{"compound": "orthorhombic Hf₃Cu₄Si₄", "space_group": "Immm, orthorhombic", "system": "structure optimized with r2SCAN, axes chosen so that c > b > a", "method": "r2SCAN + Boltzmann transport with a constant relaxation time", "remark": "this method missed its lab check on Hall coefficients for a constant mean free path", "ordinary low-field Hall coefficient RH for B ∥ a at 295 K (negative for electrons) [×10⁻¹⁰ m³/C]": 0.030, "ordinary low-field Hall coefficient RH for B ∥ b at 295 K (negative for electrons) [×10⁻¹⁰ m³/C]": 3.53, "ordinary Hall resistivity per unit field ρH/B at 295 K for weak B along c (negative for electron-like conduction) [×10⁻¹⁰ m³/C]": 7.27, "ordinary Hall coefficient R0 in the weak-field limit at 295 K, averaged over directions (negative for electron-like carriers) [×10⁻¹⁰ m³/C]": 3.61}
{"compound": "gas-phase reaction cyclo[CH(SiH3)CHCHCHCH] → cyclo[C(SiH3)CHCHCHCH] + H", "method": "a collision-limit estimate on ωB97M(2)//PBE0-D3(BJ) with Lindemann falloff", "remark": "not checked against measurements", "log10 of the upper limit to the rate constant in s⁻¹ at 300 °C in 100 Pa of N₂": -14.8}
{"compound": "amorphous MoO3 with 4.1 OH per nm² (a model of molybdenum's native oxide)", "system": "reaction O-H* + Ru(acac)2(CO)2 → O-Ru(acac)(CO)2* + Hacac (Ru(acac)2(CO)2 = bis(acetylacetonato)dicarbonylruthenium), 1.46 nm² cell", "method": "r2SCAN+rVV10", "remark": "this method missed its lab check on barriers; from a constrained structure, not a true saddle; one patch of a glass that a learned potential made", "surface reaction barrier starting from the adsorbed state [eV]": 0.79, "ΔE‡ relative to the separated reactants [eV]": -0.46}
{"compound": "H₂O adsorbed on the clean β-Mo₂N(001) surface", "system": "molecular adsorption, coverage 0.69 nm⁻²", "method": "r2SCAN+rVV10", "remark": "this method missed its lab check; the surface is metastable, as it has a lower form", "adsorption energy (negative if bound) [eV]": -0.88}
{"compound": "gaseous InH2(NMe2)", "system": "name: (dimethylamido)dihydridoindium", "method": "binary-encounter-Bethe (BEB) theory on Hartree-Fock orbitals with an ωB97M-V threshold", "remark": "not checked against measurements", "total electron ionization (EI) cross-section maximum [Å²]": 12.9, "energy of the electron-impact ionisation cross-section maximum [eV]": 74}
{"compound": "oxygen vacancy in 1:2:1 amorphous In-Ga-Zn oxide (In:Ga:Zn cation ratio)", "system": "171-atom model no. 6, EF = E_CBM, chemical potential from ½O₂", "method": "r2SCAN", "remark": "a learned potential made the glass; not checked against measurements", "E_f at the most stable site (q = +2) [eV]": 2.03, "E_f at the most stable site (q = 0) [eV]": 2.69}
{"compound": "the gas-phase dissociative ionization e⁻ + GeCl(OH)3 → Ge(OH)3⁺ + Cl + 2 e⁻", "method": "r2SCAN-D4//ωB97X-D3(BJ)", "remark": "not checked against measurements", "0 K thermochemical threshold energy [eV]": 11.82}
{"compound": "B2 ScZn", "space_group": "Pm3̄m, cubic", "method": "r2SCAN", "cell length a [angstrom]": 3.331, "observed": "a = 3.35 Å (CsCl type, 298 K)"}
{"compound": "pre-reactive complex for gas-phase ligand exchange between MoO₂Br₂ and Al(CH₃)₃ to form MoO₂(CH₃)Br and Al(CH₃)₂Br", "system": "singlet spin state", "method": "PW6B95-D3(BJ)//ωB97X-D3(BJ)", "remark": "not checked against measurements", "enthalpy change from the free reactants at 298 K [kJ mol⁻¹]": -48.2}
{"compound": "diamond cubic Si", "system": "S_Si-Oᵢ pair, charge +2, Cs symmetry, local vibrational mode: the highest of 2, an asymmetric Si-O-Si stretch", "method": "r2SCAN", "proportion of the vibrational mode's kinetic energy localised on the oxygen of the defect": 0.79, "fraction of the mode's kinetic energy on a Si atom 1.60 Å from the defect's O atom": 0.14, "fraction of the mode's kinetic energy on a Si atom 1.65 Å from the defect's O atom": 0.07, "angular deviation from ⟨111⟩ of the motion of the oxygen atom in the defect [degrees]": 4}
{"compound": "CH₂C on Ir(111) with 7.8 preadsorbed O atoms per nm²", "system": "periodic surface cell of 1.03 square nanometres", "method": "rev-vdW-DF2", "q_ads (Bader) [e]": -0.24, "work function shift upon adsorption [eV]": -0.35, "maximum harmonic vibrational wavenumber of the adsorbate [1/cm]": 3093}
{"compound": "gas-phase reaction Ta(NtBu)Et3 → Ta(NtBu)HEt2 + C2H4", "method": "PBE0-D3(BJ)", "absolute value of the TS imaginary frequency [1/cm]": 121, "breaking C-H bond length in the transition state [angstrom]": 1.931, "breaking Ta-C bond length in the transition state [angstrom]": 2.525, "interatomic distance between tantalum and hydrogen in the transition state, for the bond that forms [angstrom]": 1.813}
{"compound": "elementary step MoBr₄* + SiI₃* → MoBr₃* + SiBrI₃* on Si-terminated tetragonal MoSi₂(112)", "method": "rev-vdW-DF2", "remark": "this method missed its lab check; close to its periodic image, so may depend on the cell's size; the path may rise further; only an estimate, as no saddle converged", "reaction barrier referenced to the separately adsorbed reactants [eV]": 1.59}
{"compound": "reaction CoCp(CO)2(g) + 2 Al(CH3)2Cl(g) + 3 H2(g) → CoAl(s) + Al(CH3)Cl2(g) + CH3CHCH2(g) + C2H4(g) + 2 CO(g) + 2 CH3(g) + CH4(g)", "method": "r2SCAN+rVV10//rev-vdW-DF2", "remark": "this method missed its lab check, putting depositions too far uphill", "reaction energy (electronic) [eV]": 2.33, "Gibbs free energy of reaction at 200 °C and 1 bar partial pressure of each gas [eV]": 1.02, "Gibbs free energy of reaction at 300 °C and 1 bar partial pressure of each gas [eV]": 0.71, "Gibbs free energy of reaction at 400 °C and 1 bar partial pressure of each gas [eV]": 0.41}
{"compound": "gas-phase formation of Si(CH₃)₃(OCHO) and HCl from SiCl(CH₃)₃ and HCOOH by protonolysis", "method": "ωB97M-V//ωB97X-D3(BJ)", "enthalpy change of the reaction at 298 K [kJ mol⁻¹]": 4.4, "Gibbs free energy of reaction at 100 °C and 1 bar [kJ mol⁻¹]": 10.2, "Gibbs free energy of reaction at 200 °C and 1 bar [kJ mol⁻¹]": 11.9, "Gibbs free energy of reaction at 300 °C and 1 bar [kJ mol⁻¹]": 13.5, "Gibbs free energy of reaction at 400 °C and 1 bar [kJ mol⁻¹]": 15.1}
{"compound": "SiCl adsorbed on Mo(110) precovered with 14.3 Si per nm²", "system": "1.12 nm² cell", "method": "RPBE//rev-vdW-DF2", "remark": "the same calculation in rev-vdW-DF2 missed its lab check on clean surfaces", "ΔE_form with SiH₄, HCl and H₂ gases as the energy reference [eV]": -0.78}
{"compound": "gas-phase dissociative electron attachment e⁻ + Si(allyl)Me3 → SiMe3⁻ + allyl", "method": "PBE0-D3(BJ)//ωB97X-D3(BJ)", "remark": "not checked against measurements", "0 K thermochemical threshold energy [eV]": 2.36}
{"compound": "the reaction Ni(acac)2* → Ni(acac)* + acac* on Al/Ni-terminated NiAl(110) precovered with 2.4 CH3 per nm²", "system": "1.64 nm² cell, acac: acetylacetonate", "method": "RPBE//rev-vdW-DF2", "remark": "only an estimate, as no saddle converged; the clean surface's value is doubtful; it binds differently on the clean surface", "transition-state energy relative to that on the clean surface, both referenced to the gas phase [eV]": 0.95}
{"compound": "cubic BP", "system": "point defect F_P, charge-neutral defect, F displaced from the lattice site after relaxation", "method": "r2SCAN", "F off-centering distance d_off [angstrom]": 0.59}
{"compound": "reaction of aqueous OH⁻ with Si(OSiH₃)(SiH₃)₂-H (a cluster model of the native oxide on silicon) that breaks the Si-H bond", "system": "with 3 extra explicit water molecules and 1 M etchant, via an associative route", "method": "ωB97M-V/SMD//B3LYP-D4", "remark": "this method missed its lab check; rough, as its top isn't a saddle", "in vacuo electronic energy contribution to the free energy of activation at 25 °C [kJ mol⁻¹]": -32.4, "continuum solvation contribution to ΔG‡ at 25 °C [kJ mol⁻¹]": 8.1, "zero-point energy contribution to the Gibbs free energy of activation at 25 °C [kJ mol⁻¹]": 8.3, "thermal enthalpy contribution to the Gibbs free energy of activation at 25 °C [kJ mol⁻¹]": 1.4, "entropic barrier −TΔS‡ at 25 °C [kJ mol⁻¹]": 51.1}
{"compound": "gas-phase dissociative electron attachment e⁻ + ReO(OMe) → Re(OMe)⁻ + O", "method": "B2GP-PLYP-D3(BJ)//ωB97X-D3(BJ)", "remark": "not checked against measurements", "0 K thermochemical threshold energy [eV]": 6.41}
{"compound": "amorphous-phase InGaZnO₄", "system": "O atom (bonded to 2 In and 1 Ga; 3.94 Å from the defect) at an O vacancy holding two H (charge +2; as one H on metal and a hydroxyl; the missing O was bonded to 3 In; nearest metals In at 2.0 Å, In at 2.1 Å, In at 2.3 Å, Zn at 3.1 Å and In at 3.2 Å)", "method": "HSE06 on r2SCAN geometries", "remark": "such values missed their lab check; a learned potential made the glass; the sign means little, as η is near 1", "nuclear quadrupole coupling constant C_Q of ¹⁷O [MHz]": 3.62}
{"compound": "hydroxyl-terminated α-Al₂O₃(0001) (15.3 μ-OH/nm²)", "system": "band of the O-H stretch of hydrogen-bonded OH bonded to two Al and Mo (the lower in wavenumber of 2 such; one mode per cell) at the reacting site after the step O-H* + MoOCl4 → O-MoOCl3* + HCl, slab model with a cell area of 1.4 nm²", "method": "rev-vdW-DF2", "remark": "not checked against measurements; the product may have lower forms", "IR intensity per cell from the dynamic dipole normal to the surface [km/mol]": 3.5}
{"compound": "hexagonal HfRhGe", "space_group": "P6̄2m, hexagonal", "system": "r2SCAN-relaxed structure", "method": "r2SCAN + Boltzmann transport with a constant mean free path", "remark": "this method missed its lab check", "Hall carrier density at 295 K from the absolute value of the average Hall coefficient [×10²² cm⁻³]": 1.66, "Hall mobility per nanometre of carrier mean free path (T = 295 K) [cm²/Vs]": 1.97}
{"compound": "initially bare InP(110), after adsorbing 1.4 F per nm²", "system": "reaction HF(g) → F(surface) + 1/2 H2(g), 1.47 nm² cell", "method": "rev-vdW-DF2//r2SCAN+rVV10", "remark": "r2SCAN+rVV10 missed its lab check on metals", "coverage-averaged reaction energy, 0 → this coverage [eV]": -0.28}
{"compound": "non-crystalline In–Ga–Zn oxide with [In]:[Ga]:[Zn] = 1:1:2", "system": "Zn atom (with a share of the trapped electrons; neighbours O at 1.94 and 2.01 Å; nearest metal Zn at 2.50 Å; 3.21 Å from the defect) at an O vacancy holding one H (charge -1; as H on metal; the missing O was bonded to 1 Ga and 2 Zn; nearest metals Ga at 1.8 Å, Zn at 2.0 Å, Zn at 2.6 Å, Zn at 3.2 Å and Zn at 3.7 Å)", "method": "r2SCAN", "remark": "such values missed their lab check; a learned potential made the glass; it may ionize in a larger cell; metals trap two of the electrons, and in HSE06 such forms are almost never as stable as charge +1; includes a lasting rearrangement of the glass", "⁶⁷Zn NQCC (C_Q) [MHz]": 37.3, "quadrupole asymmetry parameter η": 0.49}
{"compound": "O-site N in amorphous Ga-Zn mixed oxide ([Ga]:[Zn] = 1:5)", "system": "O site with original O–Zn bond lengths of 1.85, 1.94, 2.02 and 2.44 Å, EF at the CBM, referenced to ½N₂ and ½O₂", "method": "HSE06", "remark": "a learned potential made the glass; not checked against measurements, and a related check on crystals missed; one site in one model; includes a lasting rearrangement of the glass", "formation energy of the defect in the -1 charge state [eV]": 3.26}
{"compound": "monoclinic HfZrO₄", "space_group": "Pc, monoclinic", "system": "F_O-Hᵢ pair, polar orthorhombic phase, Hf and Zr in alternate (001) planes, charge -2, on the O site with 2 Zr at 2.04 to 2.16 Å and 1 Hf at 2.13 Å, atom: O with 2 Hf at 2.05 to 2.14 Å and 2 Zr at 2.06 to 2.88 Å, 2.7 Å from the defect", "method": "PBEsol ΔSCF on r2SCAN geometries", "remark": "such values missed their lab check", "ΔEB(O 1s) relative to the same site in the perfect lattice [eV]": -0.64, "O 1s core-level shift with respect to the site-averaged pristine bulk value [eV]": -0.42}
{"compound": "antifluorite Ir₂P", "system": "monocrystalline with (110) top facet, current flow along [11̄0], zero surface specularity", "method": "r2SCAN + a Boltzmann size-effect model", "remark": "not checked against measurements; its bulk resistivity comes from a calculation that missed its lab check; the lattice has imaginary phonons at 295 K in one or more functionals", "295 K resistivity of a 5 nm-thick film [μΩ cm]": 13.9, "295 K resistivity of a 10 nm-thick film [μΩ cm]": 9.20, "295 K resistivity of a 20 nm-thick film [μΩ cm]": 6.56}
{"compound": "gaseous InCl(NMe2)", "system": "name: chloro(dimethylamido)indium", "method": "binary-encounter-Bethe (BEB) theory on Hartree-Fock orbitals with an ωB97M-V threshold", "remark": "not checked against measurements", "total EI cross section (10 eV) [Å²]": 0.430, "total EI cross section (12 eV) [Å²]": 1.21, "total EI cross section (15 eV) [Å²]": 3.00, "total EI cross section (20 eV) [Å²]": 6.15, "total EI cross section (30 eV) [Å²]": 10.5, "total EI cross section (50 eV) [Å²]": 14.2}
{"compound": "CsCl-type IrAl(110)–O–CsCl-type IrAl(110) junction with 3.2 O atoms per nm²", "system": "bottom layer named first, in-plane close-packed directions parallel", "method": "PBEsol + Landauer transport", "remark": "the same calculation in r2SCAN missed its lab check on sharp joins of pure metals; an idealized interface", "resistance-area product [fΩ m²]": 4.69, "mean electron reflectivity [%]": 60.1, "area-normalized Landauer conductance [×10¹⁵ S/m²]": 0.1282}
{"compound": "NH-terminated TiN(111) (1 ML of NH on the sites of the next N layer)", "system": "surface N atom (bonded to 3 Ti, and to Ti of the adsorbate; level with the adsorbate-free surface's top heavy atom) beside the adsorbed product of the step N-H* + TiCl4 → N-TiCl3* + HCl, θ = 1.08 nm⁻²", "method": "r2SCAN+rVV10", "remark": "an idealized termination; the product may have lower forms", "min. N-Ti bond distance [angstrom]": 2.01, "largest bond length d(N–Ti) [angstrom]": 2.03, "N–Ti bond length to the adsorbate [angstrom]": 1.95}